Calculated properties

Task: estimate the r2SCAN result for one boron atom introduced into the amorphous Ti35Al15N50 structure (in one cell, at the most stable site, with nearby atoms N 1.44, N 1.46, N 1.53, Ti 2.39, Al 2.41 Å away) (remark: a most stable site has a host atom moved to another place, and a lower one may have been missed; a learned potential made the glass).
Answer: lowest of the three normal-mode frequencies of boron in a rigid host 627 cm⁻¹, frequency of the second-lowest of the three boron vibrational modes with the host held fixed 896 cm⁻¹ and frequency of the highest of three localized B vibrations with the host held fixed 992 cm⁻¹

Q: What does rev-vdW-DF2 give for the transition-state structure for B diffusing into the Rh(100) slab (B coverage 1.7 atoms/nm², between the most stable subsurface sites at depths of up to 2.15 Å and 2.15–4.3 Å)?
A: The lower transverse-mode frequency of boron in the rigid-lattice approximation is 398 cm⁻¹ and the higher of the two B vibrational frequencies perpendicular to the path (host atoms fixed) is 751 cm⁻¹.